Calculated properties

At the TASK level, Si interstitial near the SiO<sub>2</sub>/Si<sub>3</sub>N<sub>4</sub> interface (6.6 Å into amorphous Si<sub>3</sub>N<sub>4</sub> from interface 2, bonded to 4 N at charge +4 and to 1 H + 2 N + 1 Si at charge -2) (remark: one site in one model; a metastable level in HSE06; includes a wider rearrangement of the stack; the defect moves or rebonds away from this site; not converged with the cell's size; its depth differs with its charge; the same calculation in HSE06 missed its lab check) shows a defect level (0/-1) above E<sub>V</sub> of a-Si<sub>3</sub>N<sub>4</sub> of 2.90 eV and a defect level (-1/-2) above E<sub>V</sub> of a-Si<sub>3</sub>N<sub>4</sub> of 2.38 eV.